r2SCAN+rVV10 with HSE06 band edges gives interstitial H in ScSbSe3 in R3m (in the growth that favours it most) (remark: further charges may be stable) an energy of formation for net charge +1 with the electron chemical potential at the VBM of 0.99 eV and an energy of formation for net charge -1 with the electron chemical potential at the VBM of 2.44 eV.
r2SCAN with HSE06 band edges predicts that the V_Y defect in YAl7N8 in Cm, No. 8 (under the most favorable growth conditions for the defect) has an energy of formation for net charge +3 with the electron chemical potential at the VBM of 1.67 eV, an energy of formation for net charge +2 with the electron chemical potential at the VBM of 3.50 eV, an energy of formation for net charge 0 with the electron chemical potential at the VBM of 4.61 eV, an energy of formation for net charge -1 with the electron chemical potential at the VBM of 6.76 eV, an energy of formation for net charge -2 with the electron chemical potential at the VBM of 9.33 eV and an energy of formation for net charge -3 with the electron chemical potential at the VBM of 12.42 eV.
r2SCAN with HSE06 band edges gives the V_Sc defect in hexagonal delafossite CuScO2 (under the most favorable growth conditions for the defect) (remark: further charges may be stable) an energy of formation for net charge -2 with the electron chemical potential at the VBM of 5.79 eV and an energy of formation for net charge -3 with the electron chemical potential at the VBM of 6.82 eV.
r2SCAN+rVV10 with HSE06 band edges predicts that the As_Sb defect in Ga4SbAs3 in P-43m, No. 215 (under the most favorable growth conditions for the defect) (remark: Its formation energy is below zero at every Fermi level, so either the crystal takes up this defect in bulk, or a competing phase that would limit it isn't listed) has an energy of formation for net charge 0 with the electron chemical potential at the VBM of -0.19 eV.
r2SCAN with HSE06 band edges gives the Zn_Sr defect in Sr2ZnO3 in Pnma, No. 62 (4c position, (x, y, z) = (0.22, 0.25, 0.95), growth chemical potentials minimizing the defect's E_form) an energy of formation for net charge +2 with the electron chemical potential at the VBM of 1.37 eV, an energy of formation for net charge +1 with the electron chemical potential at the VBM of 0.61 eV, an energy of formation for net charge 0 with the electron chemical potential at the VBM of 1.31 eV, an energy of formation for net charge -1 with the electron chemical potential at the VBM of 5.06 eV and an energy of formation for net charge -2 with the electron chemical potential at the VBM of 9.12 eV.
r2SCAN+rVV10 with HSE06 band edges gives the As_Te defect in CaTe2 in Pa-3, No. 205 (under the most favorable growth conditions for the defect) an energy of formation for net charge +3 with the electron chemical potential at the VBM of 0.80 eV, an energy of formation for net charge +2 with the electron chemical potential at the VBM of 1.21 eV, an energy of formation for net charge +1 with the electron chemical potential at the VBM of 0.97 eV, an energy of formation for net charge 0 with the electron chemical potential at the VBM of 1.86 eV and an energy of formation for net charge -1 with the electron chemical potential at the VBM of 2.88 eV.
r2SCAN with HSE06 band edges predicts that F on Se's site in Cu2ZnSnSe4 in I-42m (in the growth that favours it most) (remark: further charges may be stable) has an energy of formation for net charge +1 with the electron chemical potential at the VBM of 1.02 eV, an energy of formation for net charge 0 with the electron chemical potential at the VBM of 1.58 eV and an energy of formation for net charge -1 with the electron chemical potential at the VBM of 2.09 eV.
r2SCAN with HSE06 band edges gives the Ni_Ta defect in beta-TaON in P21/c, No. 14 (under the most favorable growth conditions for the defect) (remark: further charges may be stable) an energy of formation for net charge +3 with the electron chemical potential at the VBM of 2.50 eV, an energy of formation for net charge +2 with the electron chemical potential at the VBM of 3.48 eV, an energy of formation for net charge +1 with the electron chemical potential at the VBM of 4.84 eV, an energy of formation for net charge 0 with the electron chemical potential at the VBM of 6.56 eV, an energy of formation for net charge -1 with the electron chemical potential at the VBM of 7.96 eV and an energy of formation for net charge -2 with the electron chemical potential at the VBM of 9.47 eV.
r2SCAN+rVV10 with HSE06 band edges gives the V_Se defect in SiSe2 in P21/c, No. 14 (crystallographic site 4e at (0.49, 0.19, 0.73), synthesis conditions most favoring the defect) an energy of formation for net charge +2 with the electron chemical potential at the VBM of 0.83 eV, an energy of formation for net charge +1 with the electron chemical potential at the VBM of 2.04 eV, an energy of formation for net charge 0 with the electron chemical potential at the VBM of 1.28 eV, an energy of formation for net charge -1 with the electron chemical potential at the VBM of 3.92 eV and an energy of formation for net charge -2 with the electron chemical potential at the VBM of 6.93 eV.
r2SCAN with HSE06 band edges predicts that the V_Te defect in AgAsTeO6 in P-31c, No. 163 (in equilibrium with the host's decomposition products) has an energy of formation for net charge 0 with the electron chemical potential at the VBM of 7.22 eV, an energy of formation for net charge -1 with the electron chemical potential at the VBM of 8.20 eV and an energy of formation for net charge -3 with the electron chemical potential at the VBM of 10.33 eV.
r2SCAN with HSE06 band edges gives the P_Se defect in BiCoSe in P213, No. 198 (under the most favorable growth conditions for the defect) an energy of formation for net charge 0 with the electron chemical potential at the VBM of 1.75 eV and an energy of formation for net charge -1 with the electron chemical potential at the VBM of 1.75 eV.
r2SCAN+rVV10 with HSE06 band edges gives the F_Se defect in hexagonal CdSe (under the most favorable growth conditions for the defect) an energy of formation for net charge +1 with the electron chemical potential at the VBM of -0.12 eV, an energy of formation for net charge 0 with the electron chemical potential at the VBM of 1.44 eV and an energy of formation for net charge -1 with the electron chemical potential at the VBM of 3.12 eV.
r2SCAN with HSE06 band edges predicts that the V_Li defect in LiNbO2 in P63/mmc, No. 194 (under the most favorable growth conditions for the defect) has an energy of formation for net charge 0 with the electron chemical potential at the VBM of 0.58 eV and an energy of formation for net charge -1 with the electron chemical potential at the VBM of 0.63 eV.
r2SCAN with HSE06 band edges predicts that the La_Sr defect in cubic perovskite SrTiO3 (under the most favorable growth conditions for the defect) (remark: further charges may be stable; The perfect crystal gains by a distortion that a defect or a carrier set off in another calculation, so it is probably unstable at 0 K, and these numbers are for the undistorted form) has an energy of formation for net charge +1 with the electron chemical potential at the VBM of -3.14 eV and an energy of formation for net charge 0 with the electron chemical potential at the VBM of 0.20 eV.
r2SCAN with HSE06 band edges gives the Cl_O defect in B6O in R-3m, No. 166 (under the most favorable growth conditions for the defect) an energy of formation for net charge +1 with the electron chemical potential at the VBM of 0.84 eV and an energy of formation for net charge 0 with the electron chemical potential at the VBM of 3.54 eV.
r2SCAN with HSE06 band edges predicts that the V_Ba defect in BaZrO3 in I4/mcm, No. 140 (under the most favorable growth conditions for the defect) has an energy of formation for net charge +2 with the electron chemical potential at the VBM of 3.34 eV, an energy of formation for net charge +1 with the electron chemical potential at the VBM of 3.65 eV and an energy of formation for net charge -2 with the electron chemical potential at the VBM of 5.06 eV.